Simulation summary

[dielectric-dependent range-separated hybrid r2SCAN] single Se vacancy in suspended monolayer 2H-WSe2 subjected to 4% equibiaxial tension (remark: such values missed their lab check): acceptor level (0/-1) above Ev = 1.70 eV, acceptor level (0/-1) below Ec = 0.26 eV, (0/-1) charge transition level relative to the vacuum level = -4.15 eV
[LAK on r2SCAN geometries] a-Ga-Zn-O (cation ratio Ga:Zn = 2:1), O atom (bonded to 2 Ga and 1 Zn; 2.75 Å from the defect) at an O vacancy holding two H (charge +2; as one H on metal and a hydroxyl; the missing O was bonded to 3 Ga; nearest metals Ga at 1.6 Å, Ga at 2.0 Å, Ga at 2.3 Å, Zn at 3.1 Å and Ga at 3.2 Å) (remark: such values missed their lab check; a learned potential made the glass): nuclear quadrupole coupling constant C_Q of ¹⁷O = 4.04 MHz
[DD-RSH-CAM] rutile SnO2 [#136], interstitial Ni atom (remark: this charge state isn't settled): shortest Ni–O bond length, q = +3 = 1.77 Å, shortest Ni–O bond length, q = +2 = 1.90 Å
[PBEsol] polar orthorhombic ZrO2 (space group 29) with cation-site Al at 6.25% and compensating O vacancies on 1.56% of the O sublattice, (001) film with εxx = εyy = -1% in the film plane, one Zr30Al2O63 SQS supercell, all polar units switched together via the tetragonal phase (remark: the same calculation in r2SCAN+rVV10 missed its lab check; real films switch at far lower fields): intrinsic coercive field for forward switching, from the steepest slope of the energy path = 8.7 MV/cm, intrinsic coercive field for backward switching, from the steepest slope of the energy path = 5.8 MV/cm
[r2SCAN+rVV10] layered hexagonal (held flat) AlN with Gd on 8.33% of the cation sites, clamped to the wurtzite phase's (0001) plane at -2% biaxial strain, one quasi-random Al44Gd4N48 cell: CN_eff(Al) = 3.2, mean bond distance of Al to its bonded neighbours = 1.784 Å, CN_eff(Gd) = 4.0, mean bond distance of Gd to its bonded neighbours = 2.142 Å, CN_eff(N) = 3.1, mean bond distance of N to its bonded neighbours = 1.787 Å
[HSE06] Ge dangling bond with two Ge and one Si back-bond near the SiO2/Si0.25Ge0.75(001) interface, the Si0.25Ge0.75 relaxed, Si0.25Ge0.75 side of interface 2, d = 0.5 Å (remark: one site in one model): spin-only total magnetic moment of the supercell, charge state -1 = 0.00 μ_B, minimum bond length at the Ge atom (Ge–Si bond), charge state -1 = 2.504 Å, Q(Ge) from IAO analysis, charge state -1 = -0.24 e
[transition-state theory on r2SCAN-D4//PBE0-D3(BJ)] gas-phase reaction GeCl3(NHMe) → GeHCl3 + HN=CH2 (remark: not checked against measurements): log10 k∞ (s⁻¹) at 200 °C = -20.6, log10 k∞ (s⁻¹) at 300 °C = -14.8, log10 k∞ (s⁻¹) at 400 °C = -10.6
[r2SCAN ΔSCF] amorphous phase of In-Ga-Zn-O with 2:1:1 cation stoichiometry, Ga atom (neighbours O at 1.85, 1.87, 1.93, 1.97 and 2.02 Å; nearest metal Ga at 2.99 Å), pristine, quenched model 2 (remark: not checked against measurements; a learned potential made the glass): core-electron binding energy shift ΔCEBE of Ga 2p from the Ga mean in the defect-free film = -0.15 eV